Calculated properties

Calculations on an ordered monolayer of the silanetriol C12H28O3Si (O-H* + R-Si(OH)3 → O-Si(OH)2R* + H2O, R = dodecyl) on silanol-terminated alpha-quartz SiO₂(0001) (9.7 OH nm⁻², all geminal) (packing density 3.25 molecules/nm², 2 per supercell) with rev-vdW-DF2 (remark: this kind of calculation missed its lab check; such tilts were far too large; the silanes aren't cross-linked) yield a mean tilt angle θ of the tails relative to the surface normal of 54 degrees.

With rev-vdW-DF2, we obtain for an ordered monolayer of the thiol C6HF5S (R-SH → RS* + H*, R = pentafluorophenyl, H* on a surface anion) on unfunctionalized Cu₂O(111) (packing density 2.15 molecules/nm², 2 per supercell) (remark: this kind of calculation missed its lab check; such tilts were far too large; a non-stoichiometric surface may be more stable; includes a rearrangement of the surface) a mean tilt angle θ of the tails relative to the surface normal of 52 degrees.

With rev-vdW-DF2, we obtain for an ordered monolayer of the carboxylic acid C7HF5O2 (R-COOH → RCOO* + ½ H2, R = pentafluorophenyl) on bare Cu(111) (3.64 molecules per nm², 2 per cell) (remark: this kind of calculation missed its lab check; such tilts were far too large) a mean tilt angle θ of the tails relative to the surface normal of 18 degrees.

Calculations on an ordered monolayer of the alkyne C10H18 (R-C≡CH → RCC* + ½ H2, R = octyl) on Au(111) (clean surface) (packing density 3.92 molecules/nm², 2 per supercell) with rev-vdW-DF2 (remark: this kind of calculation missed its lab check; such tilts were far too large; without the herringbone reconstruction) yield a mean tilt angle θ of the tails relative to the surface normal of 48 degrees.

With rev-vdW-DF2, we obtain for an ordered monolayer of the thiol C6H5F9S (R-SH → RS* + H*, R = 1H,1H,2H,2H-perfluorohexyl, H* on a surface anion) on pristine (0001) face of the α polymorph of Al₂O₃ (packing density 2.04 molecules/nm², 2 per supercell) (remark: this kind of calculation missed its lab check; such tilts were far too large) a mean tilt angle θ of the tails relative to the surface normal of 57 degrees.

Calculations on an ordered monolayer of the carboxylic acid C5H10O2 (R-COOH → RCOO* + ½ H2, R = butyl) on Ag(111) (clean surface) (packing density 3.97 molecules/nm², 2 per supercell) with rev-vdW-DF2 (remark: this kind of calculation missed its lab check; such tilts were far too large) yield a mean tilt angle θ of the tails relative to the surface normal of 56 degrees.

With rev-vdW-DF2, we obtain for an ordered monolayer of the phosphonic acid C11H25O3P (R-PO(OH)2 → RPO3H* + ½ H2, R = undecyl) on W(110) (clean surface) (packing density 4.04 molecules/nm², 2 per supercell) (remark: this kind of calculation missed its lab check; such tilts were far too large) a mean tilt angle θ of the tails relative to the surface normal of 44 degrees.

With rev-vdW-DF2, we obtain for an ordered monolayer of the thiol C6H6S (R-SH → RS* + H*, R = phenyl, H* on a surface anion) on bare monoclinic HfO2(-111) (4.58 molecules per nm², 2 per cell) (remark: this kind of calculation missed its lab check; such tilts were far too large; protons moved, so the layer isn't quite the equation's product) a mean tilt angle θ of the tails relative to the surface normal of 44 degrees.

With rev-vdW-DF2, we obtain for an ordered monolayer of the phosphonic acid C10H6F17O3P (R-PO(OH)2 → RPO3H* + ½ H2, R = 1H,1H,2H,2H-perfluorodecyl) on unfunctionalized TiN(100) (packing density 3.74 molecules/nm², 2 per supercell) (remark: this kind of calculation missed its lab check; such tilts were far too large) a mean tilt angle θ of the tails relative to the surface normal of 4 degrees.

With rev-vdW-DF2, we obtain for an ordered monolayer of the carboxylic acid C9H18O2 (R-COOH → RCOO* + ½ H2, R = octyl) on Mo(110) (clean surface) (packing density 4.09 molecules/nm², 2 per supercell) (remark: this kind of calculation missed its lab check; such tilts were far too large; a carboxylate has bent over, and binds through its carbon too) a mean tilt angle θ of the tails relative to the surface normal of 46 degrees.

Calculations on an ordered monolayer of the thiol C12H10S (R-SH → RS* + ½ H2, R = biphenyl-4-yl) on Ru(0001) (clean surface) (packing density 4.54 molecules/nm², 2 per supercell) with rev-vdW-DF2 (remark: this kind of calculation missed its lab check; such tilts were far too large) yield a mean tilt angle θ of the tails relative to the surface normal of 9.5 degrees.

Calculations on an ordered monolayer of the amine C10H6F17N (R-NH2 → RNH2*, R = 1H,1H,2H,2H-perfluorodecyl) on (001) face of bare monoclinic WO₃ (packing density 3.69 molecules/nm², 2 per supercell) with rev-vdW-DF2 (remark: this kind of calculation missed its lab check; such tilts were far too large) yield a mean tilt angle θ of the tails relative to the surface normal of 18.5 degrees.